We ran PBEsol on the band of the scissor of NH2 bonded to Si (4 modes per cell) at the reacting site before the step N-H* + HfCl4 → N-HfCl3* + HCl on β-Si3N4(0001) with 6.0 NH2 and 6.0 NH per nm² (1.5 nm² cell) (remark: not checked against measurements; rough, from few k-points) and found that its per-cell infrared absorption intensity summed over x and y in the surface plane is 31 km/mol.